Calculations on a free-standing (101) film of 8 cation layers cut from polar orthorhombic (Pca21) Hf0.5Zr0.5O2 (polar axis c, Hf and Zr in alternate planes, at +3% biaxial strain, bare) with HSE06 on r2SCAN+rVV10 geometries (remark: not checked against measurements; it may have no barrier to the lower form; only metastable) yield a vacuum-level shift on going from the negatively to the positively polarised face of -1.15 eV. With HSE06 on r2SCAN+rVV10 geometries, we obtain for a freestanding (101)-oriented ZrO<sub>2</sub> thin film 8 cation layers thick, cut from the ferroelectric orthorhombic Pca2_1 phase (P along c, 1 F⁻ added to the P+ surface and 1 H⁺ to the P− surface per 37 Å²) (remark: not checked against measurements; sensitive to the arrangement of H) a vacuum-level shift on going from the negatively to the positively polarised face of 0.75 eV and a change in ionization potential relative to the bare film (from the bulk VBM, averaged over both surfaces) of -0.29 eV. Calculations on a freestanding (111)-oriented HfO<sub>2</sub> thin film 5 cation layers thick, cut from the ferroelectric orthorhombic Pca2_1 phase (c-axis polarization, 3 NH<sub>3</sub> added to each side of the slab, in-plane cell area 45 Å²) with r2SCAN+rVV10 (remark: not checked against measurements; sensitive to the arrangement of H) yield a vacuum-level shift on going from the negatively to the positively polarised face of -1.60 eV and a change in ionization potential relative to the bare film (from the bulk VBM, averaged over both surfaces) of -2.78 eV.